First-principles data

Formula & Method & Shortest bond from adsorbate C to surface Rh [Å] & Longest C-C bond length within the adsorbate [Å] \\
\hline
cyclo[CCCH2CHCCCHCH2] adsorbed on Rh(211) & rev-vdW-DF2 & 2.06 & 1.54 \\